{"compound": "the reaction Mo(PF3)6(g) + 18 H2O(g) → Mo(s) + 9 O2(g) + 6 PH3(g) + 18 HF(g)", "method": "ωB97M-V with measured sublimation enthalpies", "remark": "this method missed its lab check", "reaction enthalpy at 298 K [eV]": 55.86}
{"compound": "reaction 1/2 [RuCl2(CO)3]2(g) + SiH4(g) → Ru(s) + SiCl2(g) + 3 CO(g) + 2 H2(g)", "method": "ωB97M-V with measured sublimation enthalpies", "remark": "this method missed its lab check", "reaction enthalpy at 298 K [eV]": 1.60}
{"compound": "reaction Rh(CH2CHCH2)3(g) + 3/4 CH3OH(g) → Rh(s) + 3 CH3CHCH2(g) + 3/4 CO(g)", "method": "CCSD(T) with measured sublimation enthalpies", "reaction enthalpy at 298 K [eV]": -1.25}
{"compound": "reaction Ir(MeCp)(chd)(g) + 9/4 CH3OH(g) → Ir(s) + 6 C2H4(g) + 9/4 CO(g)", "system": "chd: 1,3-cyclohexadiene", "method": "CCSD(T) with measured sublimation enthalpies", "reaction enthalpy at 298 K [eV]": 3.22}